According to r2SCAN, an O atom (bonded to 2 In and 1 Zn; 3.64 Å from the defect) at an O vacancy holding one H (charge +1; as H on metal; the missing O was bonded to 2 Ga and 1 Zn; nearest metals Ga at 1.8 Å, Ga at 2.0 Å, Zn at 2.7 Å, Zn at 2.9 Å and Zn at 3.2 Å) in InGaZnO4 quenched into the amorphous state at 3 K ps⁻¹ (remark: such values missed their lab check; a learned potential made the glass) has an oxygen-17 quadrupolar coupling C_Q of 4.69 MHz and a quadrupole asymmetry parameter η of 0.54.